amorphous InGaZnO_x (In/Ga/Zn molar ratio 1/4/1), O atom (bonded to 1 In and 2 Ga; 3.93 Å from the defect) at interstitial H (charge +1; as a hydroxyl; nearest metals Ga at 2.3 Å, Zn at 2.4 Å, Zn at 2.4 Å, Ga at 2.7 Å and Ga at 3.0 Å) by DFT-r2SCAN (remark: not checked against measurements; a learned potential made the glass; without the cell's charged background, about 0.2 eV higher per unit of positive charge; with the core hole its sign may differ) → initial-state O 1s binding-energy shift (relative to its element's mean in the defect-free film) -0.14 eV, initial-state O 1s binding-energy shift (relative to the same atom without the defect) -0.03 eV
cubic diamond (carbon), V_C–Be_C complex, net spin 2 μB at charge -2 and 1 μB at charge -3 by r2SCAN + one-dimensional multiphonon theory with HSE06 coupling (remark: an unsure charge correction; the carrier changes its orbital on the way; the repulsion is overstated; such values missed their lab check badly, and real capture can be far faster) → direct multiphonon capture cross-section at 300 K (electron capture at charge -2) 1.7e-22 cm²
Mo_4 on clean β-Si3N4(0001), lowest form found, unreacted with the surface by rev-vdW-DF2 (remark: the same calculation in r2SCAN+rVV10 missed its lab check; an atom lies within the surface; the intact adatom is only metastable; the surface is metastable, as it has a lower form) → binding energy per atom against isolated adatoms (positive if bound) 0.14 eV
Ir(111) surface with a 1/4 ML (2×2) oxygen overlayer in fcc hollow sites, Ru atom (in C7H9Ru; bonded to 5 C, and to O and 3 Ir of the surface) of the adsorbed product of the step Ru(EtCp)2 → Ru(EtCp)* + EtCp*, coverage 0.98 per nm² by r2SCAN on r2SCAN+rVV10 geometries (remark: the product may have lower forms) → Bader charge of Ru (ground state) 0.66 e, Bader charge of Ru (with the core hole, counting its charge) 0.32 e, adsorbate's gain of Bader electrons with the core hole (which overstates the charge transfer) 1.15
clean Ta(110) single-crystal surface, ordered monolayer of the thiol C11H24S (R-SH → RS* + ½ H2, R = undecyl), 3.72 molecules per nm², 2 per cell by r2SCAN+rVV10 on rev-vdW-DF2 geometries (remark: not checked against measurements) → reaction energy per molecule (from the uncoated surface and the gas, negative if favourable) -3.97 eV, work function of the uncoated surface 5.01 eV
the reaction CCHCHCHCC* → CHCHCHC* + C2* on Si-terminated TiSi(210) (axes b < c < a) by rev-vdW-DF2 (remark: this method missed its lab check; a much lower path may exist) → activation barrier from the adsorbed reactant 1.58 eV
Al3Hf [I4/mmm], 0.2 at.% excess Hf, D022 structure by RPBE + dilute-defect thermodynamics (remark: the same calculation in r2SCAN missed its lab check on diffusion in compounds) → effective activation energy at 300 °C of diffusion by the Al vacancy, formation plus migration (in the basal plane) 2.78 eV, effective activation energy at 300 °C of diffusion by the Hf vacancy, formation plus migration (in the basal plane) 5.20 eV, effective activation energy at 300 °C of diffusion by the Al antisite-vacancy pair, formation plus migration (in the basal plane) 7.96 eV, effective activation energy at 300 °C of diffusion by the Hf antisite-vacancy pair, formation plus migration (in the basal plane) 2.74 eV, effective activation energy at 300 °C of diffusion by the divacancy, formation plus migration (in the basal plane) 5.21 eV, effective activation energy at 300 °C of diffusion by the Al interstitial, formation plus migration (in the basal plane) 2.26 eV
amorphous SiO2 of ordinary density, built by bond switching, reaction Si-O + HCl → Si-Cl + H-O of one molecule with one Si-O bond, at one 1.63 Å bond picked for a low product, with the attacked Si bonded to 4 O, and the leaving O to 2 Si at an angle of 130° to the bond, with the molecule beside it, before it reacts by r2SCAN+rVV10 (remark: the glass is a bond-switching model) → distance from the attacked Si to the leaving O 1.63 Å, distance from the attacked Si to the molecule's Cl 3.74 Å, distance from the molecule's Cl to the transferred H 1.30 Å, distance from the leaving O to the transferred H 4.04 Å
a free-standing (110) film of 4 cation layers cut from rutile (P42/mnm) GeO2, 2×1 cell, with 2 HCl taken up on each face per 36 Å² cell by r2SCAN on r2SCAN+rVV10 geometries (remark: not checked against measurements; sensitive to the arrangement of H) → magnitude of the difference between its faces' vacuum levels 0.01 eV
cubic gallium phosphide, Zr_Ga, charge -1, spin 1, about Td symmetry, nucleus: Zr with 4 P at 2.51 to 2.52 Å, part of the defect and with the most spin by PBEsol on HSE06 geometries (remark: hardly checked against measurements for such a metal; a mean over unlike nuclei or directions; the orbital term is left out, and may be large; the isotropic part lacks core polarization) → axial ⁹¹Zr hyperfine coupling b (A∥ = a + 2b) 0.00 MHz
ruthenium aluminide [No. 221], Ti_Al-O_i pair, CsCl type structure, 108-site supercell, 4.52 Å apart, sharing no host neighbours, O beside 2 Al and 1 Ru by RPBE on rescaled r2SCAN geometries (remark: not checked against measurements) → binding energy (positive if they attract) 0.011 eV
intact Si-O bond near the interface of HfO2/SiO2 on Si-strained Si0.75Ge0.25(001), 1.7 Å into the amorphous SiO2 from interface 1, the upper (001) face of Si0.75Ge0.25 against SiO2, total charge 0, reaction: among the atoms of Si-O + H2, a step that breaks Hf-H and H-H and forms O-H and Si-H by HISS (remark: one path at one site in one model; not checked against measurements) → reaction energy (final less initial state) 2.02 eV